Simulation summary

A (110) film of Ti2ZnGe3 (about 8 Å thick (on the ordered crystal's own axes), with Zr for the outermost Ti) was studied in HSE06, where its E_vac − EF equals 3.93 eV.